Computed values

Formula & Space group & Case & Functional & E_vac − EF [eV] \\
\hline
tetragonal barium gold gallium germanide (BaAu₂GaGe) & P4/nmm, no. 129 & (100) surface plane, t_film = 9.2 Å & PBEsol & 3.69 \\
orthorhombic tantalum niobium germanide (TaNbGe) & Pnma, no. 62 & (001) surface plane, t_film = 4.2 Å & BEEF-vdW & 4.58 \\